DFT-r2SCAN run on NdAgP4O12 (P21/c) finished: mean Bader basin volume (Ag) = 19.7 Å³, mean Bader basin volume (Nd) = 16.1 Å³, mean Bader basin volume (P) = 2.8 Å³, mean Bader basin volume (O) = 15.5 Å³